Computed values

PBEsol (partly with r2SCAN force constants) + T-matrix run on 4H-SiC, Zn dopant on a Si site, 4H, hexagonal Si site, charge state -1, 1 unpaired electron (remark: not checked against measurements; the defect's scattering is probably a little low; a charged defect's resonance can depend on the cell's size; leaves out scattering by the defect's spin or reorientation; rough, as its electronic state depends on the k-points; sensitive to a small gap between the defect's levels) finished: frequency of the lowest phonon-scattering resonance, sharp or broad, determined from scattering phase shifts = 4.8 THz
r2SCAN + T-matrix run on magnesium oxide (MgO), As dopant on a Mg site, charge state +3 (remark: not checked against measurements; the defect's scattering is probably a little low; a charged defect's resonance can depend on the cell's size) finished: frequency of the lowest phonon-scattering resonance, sharp or broad, determined from scattering phase shifts = 11 THz